Q: What does harmonic transition-state theory on optB88-vdW//rev-vdW-DF2 give for the surface reaction hfac(ads) + N₂H₄(ads) → Hhfac(ads) + NH₂NH(ads) on Rh(100) (Hhfac: hexafluoroacetylacetone (enol), hfac: hexafluoroacetylacetonate) (remark: the same calculation in rev-vdW-DF2 missed its lab check on barriers; a lower minimum lies just before the saddle)?
A: The 200 °C forward rate constant per site at unit coverages, log10(k/s⁻¹) is 12.0, the 300 °C forward rate constant per site at unit coverages, log10(k/s⁻¹) is 12.0 and the 400 °C forward rate constant per site at unit coverages, log10(k/s⁻¹) is 12.1.

Task: estimate the harmonic transition-state theory on r2SCAN+rVV10//rev-vdW-DF2 result for the reaction OH* → H* + O* on Al/Cu-terminated θ-CuAl2(101) (remark: the same calculation in rev-vdW-DF2 missed its lab check on barriers).
Answer: base-10 logarithm of the forward reaction rate constant in s⁻¹ at 200 °C 4.5, base-10 logarithm of the forward reaction rate constant in s⁻¹ at 300 °C 5.9, base-10 logarithm of the forward reaction rate constant in s⁻¹ at 400 °C 6.9 and log10 kb (s⁻¹ per site, unit coverages) at 300 °C -1.0

Q: What does harmonic transition-state theory on rev-vdW-DF2 give for CO* dissociation to C* and O* on the Hf/N termination of HfN(100) (remark: this method missed its lab check on barriers; the barrier may be too low, as DFT didn't follow the whole path)?
A: The base-10 logarithm of the forward reaction rate constant in s⁻¹ at 200 °C is 2.6, the base-10 logarithm of the forward reaction rate constant in s⁻¹ at 300 °C is 4.1, the base-10 logarithm of the forward reaction rate constant in s⁻¹ at 400 °C is 5.2, the log10 kb (s⁻¹ per site, unit coverages) at 300 °C is 3.8 and the log10 of the reaction probability per incident gas molecule at 300 °C is -1.4.

Task: estimate the harmonic transition-state theory on rev-vdW-DF2 result for CH₃OH* → CH₃* + OH* on CO-precovered Ru(0001) (5.9 CO/nm²) (1.02 nm² surface supercell) (remark: this method missed its lab check on clean surfaces' barriers).
Answer: base-10 logarithm of the forward reaction rate constant in s⁻¹ at 200 °C -4.3, base-10 logarithm of the forward reaction rate constant in s⁻¹ at 300 °C -1.1, base-10 logarithm of the forward reaction rate constant in s⁻¹ at 400 °C 1.1, log10 kb (s⁻¹ per site, unit coverages) at 300 °C -8.8 and log10 of the probability of reaction per impinging gas molecule at 300 °C, provided the layer does not block it -9.2

Task: estimate the harmonic transition-state theory on rev-vdW-DF2 result for *NH₃ → *NH₂ + *H on CO*-precovered Mo(321), 9.0 CO* nm⁻² (1.11 nm² surface supercell) (remark: this method missed its lab check on clean surfaces' barriers; the layer has a lower arrangement that the search missed; the search may have missed a lower arrangement of the layer).
Answer: base-10 logarithm of the forward reaction rate constant in s⁻¹ at 200 °C 1.0, base-10 logarithm of the forward reaction rate constant in s⁻¹ at 300 °C 3.0 and base-10 logarithm of the forward reaction rate constant in s⁻¹ at 400 °C 4.4

Q: What does harmonic transition-state theory on optB88-vdW//rev-vdW-DF2 give for dissociation of adsorbed CHCHCHC into adsorbed C₂H₂ and CHC on Si/Ti-terminated C54-TiSi₂(131) (axis setting a < b < c) (remark: the same calculation in rev-vdW-DF2 missed its lab check on barriers)?
A: The base-10 logarithm of the forward reaction rate constant in s⁻¹ at 200 °C is -5.5, the base-10 logarithm of the forward reaction rate constant in s⁻¹ at 300 °C is -2.2, the base-10 logarithm of the forward reaction rate constant in s⁻¹ at 400 °C is 0.2 and the log10 kb (s⁻¹ per site, unit coverages) at 300 °C is 1.2.

Q: What does harmonic transition-state theory on optB88-vdW//rev-vdW-DF2 give for Ni(CO)₄* → Ni(CO)₃* + CO* on the Ni/Si-terminated NiSi(111) surface with 7.8 preadsorbed Ni atoms/nm² (1.16 nm² surface supercell) (remark: the same calculation in rev-vdW-DF2 missed its lab check on clean surfaces' barriers; an adsorbed state may be short-lived; it may split as it lands; the saddle is mainly another motion than the bond's breaking; may be too fast, as any rise to the separated fragments isn't counted)?
A: The base-10 logarithm of the forward reaction rate constant in s⁻¹ at 200 °C is 11.9, the base-10 logarithm of the forward reaction rate constant in s⁻¹ at 300 °C is 12.0 and the base-10 logarithm of the forward reaction rate constant in s⁻¹ at 400 °C is 12.0.

Task: estimate the harmonic transition-state theory on rev-vdW-DF2 result for the surface step PtO(acac)* → PtO* + acac* on the Pt(111) surface (acac: acetylacetonate) (remark: this method missed its lab check on barriers).
Answer: base-10 logarithm of the forward reaction rate constant in s⁻¹ at 200 °C 1.3, base-10 logarithm of the forward reaction rate constant in s⁻¹ at 300 °C 3.6, base-10 logarithm of the forward reaction rate constant in s⁻¹ at 400 °C 5.1 and log10 kb (s⁻¹ per site, unit coverages) at 300 °C 7.1